Calculated properties

- hexagonal ScRbSe$_2$O$_6$ (#186), chlorine on the oxygen site (ClO) (4-fold site), 1-in-24 replacement: PBEsol ΔE$_{sub}$ 1.83 eV
- wolframite-type NbScO$_4$ (#13), lead on the scandium site (PbSc), 1-in-4 replacement: r2SCAN ΔE$_{sub}$ 8.03 eV
- CrMnPd6 (P4/mmm), Co substituting for Cr, 1 in 4: PBEsol ΔE$_{sub}$ 0.43 eV
- MgSiO$_3$ post-perovskite (#63), selenium on the magnesium site (SeMg), 1-in-6 replacement: optB86b-vdW (remark: doubtful: it includes the strain energy of another functional's geometry) ΔE$_{sub}$ 8.84 eV